1. fluorinated monoclinic HfO2(-111), with 18.3 F per nm², ligand transfer F* + Ga(CH3)3 → CH3* + GaF(CH3)2, which hands CH3 to a top Hf atom (originally bonded to 5 F and 3 O), 1.31 nm² cell: r²SCAN+rVV10 (remark: the starting site has a lower form; the surface is metastable, as it has a lower form) C-Hf separation at the saddle point (bond formed in the reaction) 2.40 Å, Ga-F separation at the saddle point (bond formed in the reaction) 1.94 Å, r(Ga-C) at the TS, bond broken 2.40 Å, r(F-Hf) at the TS, bond broken 2.03 Å, lower bound on the imaginary frequency of the first-order saddle point 72 cm⁻¹